Calculated properties

Task: estimate the DFT (r2SCAN) result for PbSc2O2 (I4/mmm).
Answer: formation energy -2.68 eV per atom

Task: estimate the r²SCAN+U result for Ca2AgNi2V3O12 (P21/c).
Answer: shear modulus 40 GPa and Young's modulus 106 GPa

Q: What does r²SCAN+rVV10 give for the (010) surface of Cd3SiAs3 (P2/c)?
A: The surface energy is 0.57 J/m².

Task: estimate the DFT (r2SCAN) result for a (02$\bar{2}$1)-oriented Ni$_{7}$Fe$_{3}$Gd$_{2}$ surface (R3m, #160).
Answer: surface energy 1.82 J/m²